DFT results

When Sc3Se4 [No. 139] is calculated with DFT-r2SCAN, the shear modulus of elasticity is 50 GPa and the Young's modulus E is 122 GPa. We ran DFT-r2SCAN on Fe3RuOs4 [Amm2] and found that its bulk modulus K is 286 GPa. When Sr3GeO6 [No. 60] is calculated with DFT-r2SCAN, the ΔE_f is -2.52 eV/atom. When pyrochlore Bi2Sr2O7 is calculated with DFT-HSE06, the calculated band gap E_g is 0.00 eV. When NaCaZrTaO6 [P21] (elements: metals) is calculated with DFT-r2SCAN, the ΔE for the lowest-energy site swap of two unlike atoms is 0.29 eV. When In16Au15Th16 [No. 217] is calculated with DFT-r2SCAN, the ΔE_f is -0.69 eV/atom. When VGaNa4N4 [No. 18] is calculated with DFT-r2SCAN, the bulk modulus K is 73 GPa. When Ga3NaTe5 [No. 198] is calculated with a learned potential, on slabs that it relaxed and DFT didn't, the ⟨γ⟩_Wulff (MLIP-relaxed slabs, not DFT-relaxed) is 0.35 J m-2, the area fraction of the dominant facet family in the Wulff shape (MLIP-relaxed slabs, no DFT relaxation) is 45 %, the Wulff shape flatness (MLIP-relaxed slabs, no DFT relaxation) is 1, the elongation of the equilibrium crystal shape from slabs relaxed with a machine-learned potential rather than DFT is 1 and the sphericity Ψ of the Wulff construction from slabs optimized with a machine-learned interatomic potential and not with DFT is 0.96. We ran DFT-HSE06 on Hg2SiSe4 [I-4] and found that its calculated direct gap E_g^dir is 1.72 eV and its calculated electronic band gap E_g with SOC included is 1.55 eV. When the (101) surface of SbI [C2/m] is calculated with r2SCAN+rVV10, the E_surf is 0.15 J m-2. We ran DFT-r2SCAN on the (11-21) surface plane of Pd6Si2As [No. 189] (remark: on the PdAs side of (11−21), next to Pd) and found that its ΔE‡_diss(H2S*, r²SCAN) is 0.28 eV and its r2SCAN final-state (FS) energy of H2S split into neighbouring adsorbates is -1.16 eV. We ran r2SCAN+rVV10 on Li2BaBi4O12 [R-3] and found that its ΔE_f is -1.43 eV/atom.